Simulation summary

formula, symmetry, system, theory, remark, result
platinum tin telluride (PtSnTe), "Pca21, No. 29", -, r2SCAN, -, formation enthalpy -0.56 eV/atom
HgAsS3, "P-1, No. 2", -, r2SCAN+rVV10, without LO-TO splitting, top zone-centre optical mode 492 cm-1
Na3Mg, Pm-3m, -, anisotropic Eliashberg theory in PBEsol, -, anisotropic Eliashberg Tc 0.0 K
Cs2WO4, C2, -, r2SCAN, -, net magnetic moment μ 0.00 μB per atom
thallium scandium oxide (TlScO2), "Pmmn, No. 59", -, r2SCAN, -, high-frequency relative permittivity 6.42; lowest zone-center optical phonon frequency -63 cm-1; maximum phonon frequency ω_max at Γ (with NAC) 615 cm-1
CaBN, "Cmcm, No. 63", -, "PBEsol, harmonic", -, "lowest non-acoustic phonon frequency at Γ using the PBEsol functional (negative values denote imaginary modes) 156 cm-1; highest Γ-point phonon frequency without LO-TO splitting (PBEsol) 1305 cm-1; minimum phonon wavenumber over wave vectors that double the unit cell (DFT-PBEsol, negative when imaginary) 95 cm-1; most negative phonon frequency (PBEsol, 0 if no imaginary modes) 0 cm-1; ω_max (PBEsol phonons) 1328 cm-1; mean vibrational frequency calculated with the PBEsol functional 437 cm-1"
lithium bismuth selenide (LiBiSe2), "Fdd2, No. 43", pair: Bi Li, "PET-MAD, in a cluster expansion on structures that the potential relaxed and DFT didn't", from a poor fit, ordering energy from an MLIP-based cluster expansion 2 meV/atom
Li2CaGeO4, "I-42m, No. 121", -, HSE06, -, calculated energy band gap 6.17 eV
magnesium manganese iodide (MgMnI4), "R-3m, No. 166", -, r2SCAN+rVV10, -, ρ 4.80 g/cm3; signed distance to the hull of all other phases (positive above) 0 meV/atom; E_coh per atom 2.87 eV/atom
cesium lutetium oxide (CsLuO2), "P63/mmc, No. 194", -, HSE06, without LO-TO splitting, top zone-centre optical mode 486 cm-1
LiHCl2, "Pnnm, No. 58", -, r2SCAN, -, net magnetic moment μ 0.00 μB per atom
sodium indium telluride (NaInTe2), "I4/mcm, No. 140", -, "r2SCAN+rVV10 with independent particles and r2SCAN+rVV10's gap, where absorption reaches 1 per μm", "by direct transitions alone, 0.99 eV above the indirect gap", photon energy at which the absorption coefficient reaches 1 μm⁻¹ 1.94 eV
lanthanum carbide (LaC6), "P6/mmm, No. 191", -, PBEsol, -, formation enthalpy -0.16 eV/atom
magnesium platinum silicide (MgPtSi), "P213, No. 198", -, r2SCAN, -, formation enthalpy -0.64 eV/atom
ZrTaTe6, P-1, -, r2SCAN+rVV10, -, formation enthalpy -0.56 eV/atom
RbCaF3, Pm-3m, -, r2SCAN, without LO-TO splitting, top zone-centre optical mode 417 cm-1